Calculated properties

## pristine (110) face of RuAl, ordered monolayer of the sulfonic acid C10H5F17O3S (R-SO3H → RSO3* + ½ H2, R = 1H,1H,2H,2H-perfluorodecyl)
optB88-vdW on rev-vdW-DF2 geometries results
remark: this kind of calculation missed its lab check; r2SCAN+rVV10's magnetism here may be an artefact
surface density that minimises the energy per adsorbed molecule (2.28, 2.66 and 3.19 compared): 3.19 molecules/nm²

## clean rutile SnO$_{2}$(110), ordered monolayer of the sulfonic acid C8H18O3S (R-SO3H → RSO3* + H*, R = octyl, H* on a surface anion)
r2SCAN+rVV10 on rev-vdW-DF2 geometries results
remark: this kind of calculation missed its lab check; sensitive to the slab's thickness; at one density or more, not every molecule is bonded to the surface
surface density that minimises the energy per adsorbed molecule (2.33, 3.11 and 4.66 compared): 2.33 molecules/nm²

## pristine Ag(111), ordered monolayer of the sulfonic acid C4H10O3S (R-SO3H → RSO3* + ½ H2, R = butyl)
optB88-vdW on rev-vdW-DF2 geometries results
remark: this kind of calculation missed its lab check
surface density that minimises the energy per adsorbed molecule (3.47, 3.97 and 4.63 compared): 3.97 molecules/nm²

## bare MgO(100), ordered monolayer of the phosphonic acid C12H27O3P (R-PO(OH)2 → RPO3H* + H*, R = dodecyl, H* on a surface anion)
rev-vdW-DF2 results
remark: this kind of calculation missed its lab check; at one density or more, protons moved, so the layer isn't quite the equation's product; at one density or more, the molecules pull a cation off the surface, and may etch it
surface density that minimises the energy per adsorbed molecule (3.25, 3.79 and 4.55 compared): 4.55 molecules/nm²

## bare monoclinic ZrO2(-111), ordered monolayer of the amine C6H7N (R-NH2 → RNH2*, R = phenyl)
r2SCAN+rVV10 on rev-vdW-DF2 geometries results
remark: this kind of calculation missed its lab check
packing density with the lower energy per molecule (2.25 vs. 4.51): 2.25 molecules/nm²

## pristine Ta(110), ordered monolayer of the carboxylic acid C5H10O2 (R-COOH → RCOO* + ½ H2, R = butyl)
optB88-vdW on rev-vdW-DF2 geometries results
remark: this kind of calculation missed its lab check; at one density or more, a carboxylate has bent over, and binds through its carbon too
surface density that minimises the energy per adsorbed molecule (3.72, 4.35 and 5.21 compared): 3.72 molecules/nm²

## bare AlN(10-10), ordered monolayer of the carboxylic acid C7H5F9O2 (R-COOH → RCOO* + H*, R = 1H,1H,2H,2H-perfluorohexyl, H* on a surface anion)
BEEF-vdW on rev-vdW-DF2 geometries results
remark: this kind of calculation missed its lab check
surface density that minimises the energy per adsorbed molecule (2.16, 2.59 and 3.24 compared): 3.24 molecules/nm²

## pristine Rh(111), ordered monolayer of the alcohol C10H5F17O (R-OH → RO* + ½ H2, R = 1H,1H,2H,2H-perfluorodecyl)
optB88-vdW on rev-vdW-DF2 geometries results
remark: this kind of calculation missed its lab check
surface density that minimises the energy per adsorbed molecule (2.3, 2.68 and 3.22 compared): 2.68 molecules/nm²

## pristine W(110), ordered monolayer of C6H6O (R-OH → RO* + ½ H2, R = phenyl)
r2SCAN+rVV10 on rev-vdW-DF2 geometries results
remark: this kind of calculation missed its lab check; at one density or more, a ring has leant over, and binds through its carbons
surface density that minimises the energy per adsorbed molecule (3.54, 4.04 and 4.72 compared): 4.04 molecules/nm²

## clean rutile GeO$_{2}$(110), ordered monolayer of the carboxylic acid C11H5F17O2 (R-COOH → RCOO* + H*, R = 1H,1H,2H,2H-perfluorodecyl, H* on a surface anion)
rev-vdW-DF2 results
remark: this kind of calculation missed its lab check; sensitive to the slab's thickness
surface density that minimises the energy per adsorbed molecule (2.24, 2.8 and 3.74 compared): 2.24 molecules/nm²

## uncoated wurtzite-phase ZnO (10$\bar{1}$0), ordered monolayer of the sulfonic acid C4H10O3S (R-SO3H → RSO3* + H*, R = butyl, H* on a surface anion)
optB88-vdW on rev-vdW-DF2 geometries results
remark: this kind of calculation missed its lab check
surface density that minimises the energy per adsorbed molecule (2.39, 2.98 and 3.98 compared): 2.98 molecules/nm²

## pristine Al(111), ordered monolayer of the sulfonic acid C8H18O3S (R-SO3H → RSO3* + ½ H2, R = octyl)
rev-vdW-DF2 results
remark: this kind of calculation missed its lab check
surface density that minimises the energy per adsorbed molecule (3.63, 4.15 and 4.84 compared): 4.15 molecules/nm²